Computed values

rev-vdW-DF2 gives WTi2S2Se4 [P3m1] a formation energy of -0.95 eV/atom.

DFT (PBEsol) predicts that MgSc2Fe [P4/mmm] (+2% biaxial strain in the (001) plane, other dimensions held) has a density of states within about 0.2 eV of the Fermi level of 0.486 states/eV per atom, an energy relative to the unstrained cell of 9.024 meV/atom and a mean in-plane stress, positive in tension of 3.668 GPa.

LAK gives MnPtO4 [C2/m] a calculated band gap of 1.26 eV.

SevenNet-0 (machine-learned potential) gives CaPdAg [Imma] a shear modulus (Hill average) of 22.23 GPa, a Young's modulus (Hill average) of 60.77 GPa, a Poisson's ratio (Hill average) of 0.367, a longitudinal speed of sound in a polycrystal of 3.919 km/s, a transverse speed of sound in a polycrystal of 1.796 km/s and an elastic Debye temperature of 220.4 K.

r2SCAN meta-GGA predicts that cubic MgMn2O4 has a magnetic moment of 1.14 μB/atom. As measured, MgMn2O4 (phase not stated) has a saturation moment per atom of 0.029 μB (4.2 K, approximate).

r2SCAN meta-GGA predicts that MnTa3B4 [Pmm2] has a magnetic moment of 0.29 μB/atom.

DFT (PBEsol) predicts that GdY3Cu2O8 [Amm2] (+2% uniaxial strain along [010]) has a magnetic moment of 0.50 μB/atom.

DFT (PBEsol) gives RuIn3 [P4_2/mnm] (-2.4% uniaxial strain along [100]) a volume of 21.9 Å³/atom.

PET-MAD-S 1.6 (machine-learned potential) predicts that In3BP4 [Imm2] (+2.4% biaxial strain in the (001) plane, other dimensions held) has an energy relative to the unstrained cell of 9.992 meV/atom and a mean in-plane stress, positive in tension of 2.777 GPa.

SevenNet-l3i5 (machine-learned potential) gives Sr5Pt2Sn [I4/mcm] a shear modulus (Hill average) of 12.89 GPa, a Young's modulus (Hill average) of 33.79 GPa, an elastic constant C11 of 48.54 GPa, an elastic constant C12 of 27.09 GPa, an elastic constant C13 of 21.57 GPa and an elastic constant C33 of 35.78 GPa.

HSE06 hybrid DFT gives NiCdF6 [R-3] a formation energy of -1.85 eV/atom.

HSE06 hybrid DFT predicts that Mg3Zn3S4Se2 [P3m1] (+2% uniaxial strain along [1-100], other dimensions held) has a calculated band gap of 2.96 eV.

Tersoff (force field) gives GeSi5 [P-3m1] (-1% uniaxial strain along [0001]) a volume of 20.3 Å³/atom.

DFT (PBEsol) predicts that Y2SeO6 [I-42m] (-2% biaxial strain in the (110) plane) has an electron effective mass of 0.75 m_e.

DFT (PBEsol) predicts that MgSnCSe [Amm2] has a volume of 20.9 Å³/atom.

PET-MAD-S 1.6 (machine-learned potential) predicts that Sc2Hg3Sb4 [P-43m] (+3.6% uniaxial strain along [110]) has an energy relative to the unstrained cell of 5.363 meV/atom and a uniaxial stress, positive in tension of 1.275 GPa.

DFT-LDA gives BaSrLaFeO6 [F-43m] (remark: not the ground state) a magnetic moment of 0.30 μB/atom.

PET-MAD-S 1.6 (machine-learned potential) predicts that Cs2AlF6 [P-3m1] (at 15 GPa) has a volume of 13.5 Å³/atom.

DFT (PBEsol) predicts that ReW3O12 [Im-3m] has a formation energy of -2.06 eV/atom.

DFT (PBEsol) predicts that IrCu4 [Immm] (on the lattice of IrNi4) has a mean distance to the nearest neighbour of 2.423 Å and a mean distance from the Cu site to its 12 nearest neighbours of 2.506 Å.

PET-OMat-S (machine-learned potential) gives CdHgSSe [Ima2] a formation energy of -0.39 eV/atom.

HSE06 hybrid DFT gives ZnCu2Ag [P4/mmm] a bulk modulus of 108 GPa.

DFT (PBEsol) gives Cu2CdSiS3Se [Cm] (remark: without LO-TO splitting) a highest zone-center phonon of 489 cm-1.

PET-OMat-S (machine-learned potential) predicts that Ba2Pd6GeAs [R-3m] has an elastic constant C44 of 19.41 GPa, a Poisson's ratio (Hill average) of 0.376, a longitudinal speed of sound in a polycrystal of 3.739 km/s, a transverse speed of sound in a polycrystal of 1.668 km/s and an elastic Debye temperature of 198.7 K.

PBEsol+SOC gives Sr2RhMnN [P4/mmm] a magnetic moment of 0.84 μB/atom.

rev-vdW-DF2 predicts that HfZrVS6 [P312] has a formation energy of -1.42 eV/atom.

DFT (PBEsol) predicts that Zr2CrHf2Mn [Cmcm] (on the lattice of Zr2CrTi2Mn) has a calculated band gap of 0.00 eV.

EAM (force field) predicts that Ti5Co4Pt [P4/mmm] (remark: doubtful: it relaxed to a cell whose proportions differ from the given one's by over 8%) has a bulk modulus of 144 GPa.

DFT (PBEsol) predicts that SnZn3Se4 [I4/mmm] has a formation energy of -0.39 eV/atom.

r2SCAN meta-GGA predicts that Ti4MnCu3 [P4/mmm] has a lattice constant a of 3.021 Å, a lattice constant c of 12.29 Å, a density of 6.471 g/cm³ and a mean distance to the nearest neighbour of 2.612 Å.

TASK predicts that La2PbTiO6 [R3] has a median energy of the optical transitions of 7.939 eV.

HSE06+D3(BJ) predicts that Zr2TiWS8 [P-3m1] (remark: doubtful: it includes the strain energy of another functional's geometry) has a formation energy of -1.38 eV/atom.